{"compound": "non-crystalline In–Ga–Zn oxide with [In]:[Ga]:[Zn] = 1:1:2", "system": "Zn atom (neighbours O at 1.92, 1.94 and 2.07 Å; H at 1.62 Å; nearest metal Zn at 2.73 Å; 1.62 Å from the defect) at an O vacancy holding one H (charge -1; as H on metal; the missing O was bonded to 1 In, 1 Ga and 2 Zn; nearest metals In at 2.0 Å, Zn at 2.0 Å, Zn at 2.1 Å, Ga at 2.2 Å and Zn at 3.4 Å)", "method": "HSE06 on r2SCAN geometries", "remark": "such values missed their lab check; a learned potential made the glass; metals trap two of the electrons, and in HSE06 such forms are almost never as stable as charge +1", "⁶⁷Zn quadrupolar coupling constant C_Q [MHz]": 18.9, "η (EFG)": 0.17}
{"compound": "non-crystalline Ga-Zn oxide of metal composition Ga:Zn = 1:2", "system": "Zn atom (with a share of the trapped electrons; neighbours O at 1.93, 2.04 and 2.05 Å; nearest metal Zn at 2.48 Å; 4.13 Å from the defect) at interstitial H (charge -1; as a hydroxyl; nearest metals Zn at 2.3 Å, Zn at 2.4 Å, Zn at 2.6 Å, Zn at 2.7 Å and Ga at 3.0 Å)", "method": "r2SCAN", "remark": "such values missed their lab check; a learned potential made the glass; metals trap two of the electrons, and in HSE06 such forms are almost never as stable as charge +1; includes a lasting rearrangement of the glass", "⁶⁷Zn quadrupolar coupling constant C_Q [MHz]": -16.2, "η (EFG)": 0.51}
{"compound": "non-crystalline In-Zn oxide of metal composition In:Zn = 1:2", "system": "Zn atom (bonded to 5 O at 1.99 to 2.22 Å), quenched, defect-free, sample ID 3", "method": "r2SCAN", "remark": "such values missed their lab check; a learned potential made the glass; the sign means little, as η is near 1", "⁶⁷Zn quadrupolar coupling constant C_Q [MHz]": -16.7, "η (EFG)": 0.94}
{"compound": "non-crystalline Ga-Zn oxide of metal composition Ga:Zn = 2:1", "system": "Zn atom (bonded to 4 O at 1.87 to 2.14 Å), quenched, defect-free, sample ID 4", "method": "HSE06 on r2SCAN geometries", "remark": "such values missed their lab check; a learned potential made the glass", "⁶⁷Zn quadrupolar coupling constant C_Q [MHz]": 30.6}
{"compound": "non-crystalline In-Zn oxide of metal composition In:Zn = 1:3", "system": "Zn atom (neighbours O at 1.90, 1.93 and 2.11 Å; H at 1.55 Å; nearest metal Zn at 2.55 Å; 1.55 Å from the defect) at an O vacancy with one H 3.5 Å away (charge -1; as H on metal; the missing O was bonded to 1 In and 3 Zn; the metals nearest to the vacant site are Zn at 1.5 Å, Zn at 2.0 Å, Zn at 2.1 Å, In at 2.1 Å and In at 3.5 Å)", "method": "LAK on r2SCAN geometries", "remark": "such values missed their lab check; a learned potential made the glass; it may ionize in a larger cell; metals trap two of the electrons, and in HSE06 such forms are almost never as stable as charge +1; the sign means little, as η is near 1", "⁶⁷Zn quadrupolar coupling constant C_Q [MHz]": -28.4, "η (EFG)": 0.90}
{"compound": "non-crystalline Ga-Zn oxide of metal composition Ga:Zn = 1:5", "system": "Zn atom (bonded to 5 O; to 4 O without the defect; 3.99 Å from the defect) at interstitial H (charge -1; as a hydroxyl; nearest metals Zn at 2.3 Å, Zn at 2.4 Å, Zn at 2.6 Å, Ga at 2.6 Å and Zn at 2.6 Å)", "method": "HSE06 on r2SCAN geometries", "remark": "such values missed their lab check; a learned potential made the glass; metals trap two of the electrons, and in HSE06 such forms are almost never as stable as charge +1; includes a lasting rearrangement of the glass", "⁶⁷Zn quadrupolar coupling constant C_Q [MHz]": -26.4}
{"compound": "amorphous In-Ga-Zn oxide (In:Ga:Zn = 1:3:2)", "system": "Zn atom (bonded to 4 O; to 3 O without the defect; 3.50 Å from the defect) at an O vacancy with one H 2.2 Å away (charge -1; as H on metal; the missing O was bonded to 3 Ga; the metals nearest to the vacant site are Ga at 1.6 Å, Ga at 1.6 Å, Ga at 2.5 Å, Ga at 3.2 Å and Ga at 3.3 Å)", "method": "LAK on r2SCAN geometries", "remark": "such values missed their lab check; a learned potential made the glass; metals trap two of the electrons, and in HSE06 such forms are almost never as stable as charge +1", "⁶⁷Zn quadrupolar coupling constant C_Q [MHz]": 28.6}
{"compound": "non-crystalline In–Ga–Zn oxide with [In]:[Ga]:[Zn] = 2:1:2", "system": "Zn atom (bonded to 4 O; 3.74 Å from the defect) at an O vacancy with one H 2.2 Å away (charge -1; as H on metal; the missing O was bonded to 3 In and 1 Ga; the metals nearest to the vacant site are Ga at 1.6 Å, In at 2.2 Å, In at 2.5 Å, In at 2.5 Å and Ga at 3.4 Å)", "method": "LAK on r2SCAN geometries", "remark": "such values missed their lab check; a learned potential made the glass; it may ionize in a larger cell; metals trap two of the electrons, and in HSE06 such forms are almost never as stable as charge +1", "⁶⁷Zn quadrupolar coupling constant C_Q [MHz]": 16.6}
{"compound": "non-crystalline In-Zn oxide of metal composition In:Zn = 1:5", "system": "Zn atom (bonded to 4 O at 1.92 to 1.98 Å) (the lower in coupling of 2 such), quenched, defect-free, sample ID 3", "method": "r2SCAN", "remark": "such values missed their lab check; a learned potential made the glass", "⁶⁷Zn quadrupolar coupling constant C_Q [MHz]": 11.6, "η (EFG)": 0.69}
{"compound": "non-crystalline In–Ga–Zn oxide with [In]:[Ga]:[Zn] = 1:3:6", "system": "Zn atom (neighbours O at 1.92, 1.92 and 2.07 Å; H at 1.68 Å; nearest metal Zn at 2.67 Å; 1.68 Å from the defect) at interstitial H (charge -1; as H on metal; nearest metals Zn at 1.7 Å, Zn at 1.7 Å, Zn at 3.1 Å, Zn at 3.1 Å and Zn at 3.3 Å)", "method": "LAK on r2SCAN geometries", "remark": "such values missed their lab check; a learned potential made the glass; usually not the lowest form at this charge; the sign means little, as η is near 1", "⁶⁷Zn quadrupolar coupling constant C_Q [MHz]": -19.3, "η (EFG)": 0.96}
{"compound": "non-crystalline In–Ga–Zn oxide with [In]:[Ga]:[Zn] = 2:1:3", "system": "Zn atom (bonded to 4 O; 3.21 Å from the defect) at an O vacancy holding one H (charge -1; as H on metal; the missing O was bonded to 2 In, 1 Ga and 1 Zn; nearest metals In at 1.8 Å, In at 2.2 Å, Ga at 2.4 Å, Zn at 2.8 Å and Zn at 3.4 Å)", "method": "LAK on r2SCAN geometries", "remark": "such values missed their lab check; a learned potential made the glass; it may ionize in a larger cell; metals trap two of the electrons, and in HSE06 such forms are almost never as stable as charge +1; includes a lasting rearrangement of the glass", "⁶⁷Zn quadrupolar coupling constant C_Q [MHz]": 25.0}
{"compound": "amorphous Ga-Zn oxide (Ga:Zn = 1:1)", "system": "Zn atom (bonded to 4 O; 3.82 Å from the defect) at an O vacancy with one H 2.2 Å away (charge -1; as H on metal; the missing O was bonded to 1 Ga and 3 Zn; the metals nearest to the vacant site are Zn at 1.5 Å, Zn at 1.9 Å, Zn at 2.1 Å, Ga at 2.3 Å and Ga at 3.4 Å)", "method": "LAK on r2SCAN geometries", "remark": "such values missed their lab check; a learned potential made the glass; the structure isn't a minimum in HSE06; metals trap two of the electrons", "⁶⁷Zn quadrupolar coupling constant C_Q [MHz]": 31.2}
{"compound": "non-crystalline In-Zn oxide of metal composition In:Zn = 1:1", "system": "Zn atom (bonded to 4 O; 3.15 Å from the defect) at an O vacancy (charge +2; the missing O was bonded to 4 In; nearest metals In at 2.3 Å, In at 2.5 Å, In at 2.7 Å, In at 2.8 Å and Zn at 3.1 Å)", "method": "LAK on r2SCAN geometries", "remark": "such values missed their lab check; a learned potential made the glass; includes a lasting rearrangement of the glass", "⁶⁷Zn quadrupolar coupling constant C_Q [MHz]": 25.9}
{"compound": "amorphous In-Ga-Zn oxide (In:Ga:Zn = 1:4:1)", "system": "Zn atom (bonded to 4 O; 3.99 Å from the defect) at an O vacancy holding one H (charge +1; as H on metal; the missing O was bonded to 1 In and 2 Ga; nearest metals Ga at 2.0 Å, In at 2.1 Å, Ga at 2.2 Å, Ga at 3.1 Å and In at 3.6 Å)", "method": "HSE06 on r2SCAN geometries", "remark": "such values missed their lab check; a learned potential made the glass", "⁶⁷Zn quadrupolar coupling constant C_Q [MHz]": 18.3}
{"compound": "non-crystalline Ga-Zn oxide of metal composition Ga:Zn = 5:1", "system": "Zn atom (bonded to 4 O and 1 H; to 6 O without the defect; 2.23 Å from the defect) at an O vacancy holding one H (charge -1; as H on metal; the missing O was bonded to 3 Ga and 1 Zn; nearest metals Ga at 1.6 Å, Ga at 1.7 Å, Ga at 2.3 Å, Zn at 2.6 Å and Ga at 3.4 Å)", "method": "LAK on r2SCAN geometries", "remark": "such values missed their lab check; a learned potential made the glass; metals trap two of the electrons", "⁶⁷Zn quadrupolar coupling constant C_Q [MHz]": 21.0}
{"compound": "amorphous In-Ga-Zn oxide (In:Ga:Zn = 3:1:1)", "system": "Zn atom (bonded to 4 O at 1.96 to 2.12 Å), defect-free, quenched sample 8", "method": "r2SCAN", "remark": "such values missed their lab check; a learned potential made the glass; the sign means little, as η is near 1", "⁶⁷Zn quadrupolar coupling constant C_Q [MHz]": 17.7, "η (EFG)": 0.94}
{"compound": "non-crystalline In–Ga–Zn oxide with [In]:[Ga]:[Zn] = 5:1:6", "system": "Zn atom (bonded to 5 O; to 4 O without the defect; 2.42 Å from the defect) at interstitial H (charge -1; as a hydroxyl; nearest metals Zn at 2.4 Å, Zn at 2.4 Å, Zn at 2.4 Å, Ga at 2.6 Å and In at 2.7 Å)", "method": "HSE06 on r2SCAN geometries", "remark": "such values missed their lab check; a learned potential made the glass; it may ionize in a larger cell; metals trap two of the electrons, and in HSE06 such forms are almost never as stable as charge +1; includes a lasting rearrangement of the glass", "⁶⁷Zn quadrupolar coupling constant C_Q [MHz]": 13.6}
{"compound": "non-crystalline In–Ga–Zn oxide with [In]:[Ga]:[Zn] = 1:2:1", "system": "Zn atom (bonded to 4 O at 1.94 to 2.03 Å), quenched, defect-free, sample ID 5", "method": "r2SCAN", "remark": "such values missed their lab check; a learned potential made the glass", "⁶⁷Zn quadrupolar coupling constant C_Q [MHz]": 16.5, "η (EFG)": 0.69}
{"compound": "non-crystalline In–Ga–Zn oxide with [In]:[Ga]:[Zn] = 4:2:3", "system": "Zn atom (neighbours O at 1.94, 1.94 and 2.06 Å; H at 1.58 Å; nearest metal Zn at 2.87 Å; 1.58 Å from the defect) at interstitial H (charge -1; as H on metal; nearest metals Zn at 1.6 Å, In at 2.0 Å, Zn at 2.7 Å, Zn at 2.8 Å and Zn at 3.1 Å)", "method": "HSE06 on r2SCAN geometries", "remark": "such values missed their lab check; a learned potential made the glass; usually not the lowest form at this charge; includes a lasting rearrangement of the glass; the sign means little, as η is near 1", "⁶⁷Zn quadrupolar coupling constant C_Q [MHz]": -16.4, "η (EFG)": 0.93}
{"compound": "non-crystalline In-Zn oxide of metal composition In:Zn = 2:1", "system": "Zn atom (bonded to 4 O at 1.91 to 2.07 Å), quenched, defect-free, sample ID 4", "method": "HSE06 on r2SCAN geometries", "remark": "such values missed their lab check; a learned potential made the glass", "⁶⁷Zn quadrupolar coupling constant C_Q [MHz]": -24.6}
{"compound": "a-InGaZnO4 (cooling rate 270 K/ps)", "system": "Zn atom (neighbours O at 1.93, 2.01 and 2.02 Å; H at 1.65 Å; nearest metal Zn at 2.98 Å; 1.65 Å from the defect) at an O vacancy with one H 4.0 Å away (charge +1; as H on metal; the missing O was bonded to 1 In and 2 Zn; the metals nearest to the vacant site are Zn at 1.8 Å, In at 2.2 Å, Zn at 2.3 Å, In at 2.8 Å and Ga at 3.1 Å)", "method": "LAK on r2SCAN geometries", "remark": "such values missed their lab check; a learned potential made the glass; includes a lasting rearrangement of the glass", "⁶⁷Zn quadrupolar coupling constant C_Q [MHz]": -13.7, "η (EFG)": 0.69}